{"compound": "KCdTiCl6", "space_group": "C2/c", "method": "HSE06 hybrid DFT", "calculated band gap [eV]": 2.84}
{"compound": "Cd2NiPaO6", "space_group": "C2/m", "method": "r2SCAN+U", "hole mass (at 5° from the normal to the bc plane) [m_e]": 0.50, "hole mass (at 5° from c) [m_e]": 3.0, "hole mass (along b) [m_e]": 3.2}
{"compound": "Au3CuSr2Zn4", "space_group": "P-4m2", "method": "r2SCAN meta-GGA", "resistivity times mean free path along worst axis [×10⁻¹⁶ Ω m²]": 23.1}
{"compound": "Fr2O2S2U", "space_group": "C2/m", "method": "r2SCAN+rVV10", "formation energy [eV/atom]": -2.28}
{"compound": "GeLa6P2Se3", "space_group": "C2/m", "method": "r2SCAN+rVV10", "mean Bader charge (La) [e]": 1.63, "mean Bader charge (Ge) [e]": -1.87, "mean Bader charge (P) [e]": -1.83, "mean Bader charge (Se) [e]": -1.41}
{"compound": "Fr4Ca3Cl10", "space_group": "I4/mmm", "method": "r2SCAN + spin-orbit coupling", "valence spin splitting [meV]": 0.00, "valence spin splitting coefficient α [eV Å]": 0.00, "conduction spin splitting [meV]": 0.00, "conduction spin splitting coefficient α [eV Å]": 0.00}
{"compound": "Cl6Sn2Tl", "space_group": "C2/m", "method": "r2SCAN+rVV10", "states at the Fermi level per eV per atom of its element (Tl 6s)": 0.004, "states at the Fermi level per eV per atom of its element (Tl 6p)": 0.009, "states at the Fermi level per eV per atom of its element (Sn 5s)": 0.23, "states at the Fermi level per eV per atom of its element (Sn 5p)": 0.088, "states at the Fermi level per eV per atom of its element (Cl 3p)": 0.097}
{"compound": "La5SnZn2", "space_group": "I4/mcm", "method": "r2SCAN meta-GGA", "density [g/cm³]": 6.32}
{"compound": "Fe2Mn3O24P6Sb", "space_group": "P1", "method": "r2SCAN+U", "bulk modulus [GPa]": 125}
{"compound": "AuCl2S2Se4", "space_group": "P-1", "method": "r2SCAN+rVV10", "electrons per atom (filled shells, Cl 3p)": 5.5, "band centre from the valence band top (filled shells, Cl 3p) [eV]": -3.05}
{"compound": "AuRhZn2", "space_group": "P4/mmm", "method": "r2SCAN meta-GGA", "calculated band gap [eV]": 0.00}
{"compound": "HfZr2Se6", "space_group": "P-3m1", "method": "r2SCAN+rVV10 shifted to the HSE06 gap", "calculated onset above band gap [eV]": 0.86, "onset of direct absorption at 10 per μm [eV]": 2.03, "direct absorption at 589 nm [per μm]": 13, "efficiency of an ideal solar cell 0.5 μm thick by direct absorption [%]": 11.4}
{"compound": "Ag3Ba2Zn2", "space_group": "Cmcm", "method": "r2SCAN meta-GGA", "unscreened plasma energy of free electrons [eV]": 3.33, "least unscreened plasma energy over polarisations [eV]": 2.98, "lowest plasmon [eV]": 7.81, "plasmonic quality −ε1/ε2 at 633 nm": 0.77, "sunlight absorbed by an opaque piece [%]": 34, "daylight through a 10 nm film [%]": 37}
{"compound": "F3KMn", "space_group": "Imma", "method": "r2SCAN+U", "formation energy [eV/atom]": -3.04}
{"compound": "C4H8Cl2NpO3", "space_group": "C2/c", "method": "r2SCAN+rVV10", "shear modulus [GPa]": 8.4, "Young's modulus [GPa]": 21.5, "Poisson ratio": 0.28, "density [g/cm³]": 3.22, "hydrostatic bulk modulus [GPa]": 14.9, "universal anisotropy index": 1.6}
{"compound": "Rb2LiGdBr6", "space_group": "Fm-3m", "method": "r2SCAN+rVV10", "calculated least direct gap [eV]": 3.46}